DFT results

- the reaction SiH3N(C(CH3)(NCH3))(CH3)* → Me-amd* + SiH3* on Ru(10-15), Me-amd: N,N'-dimethylacetamidinate: r2SCAN+rVV10//rev-vdW-DF2 (remark: not checked against measurements) energy change of the surface reaction, each species adsorbed on its own -0.14 eV
- bare Mo(110), reaction pyrrole → NC4H4* + H* (by N-H scission), 1.12 nm² cell: optB88-vdW//r2SCAN+rVV10 (remark: not checked against measurements) energy change from isolated reactants to adsorbed products, surface annealed -2.52 eV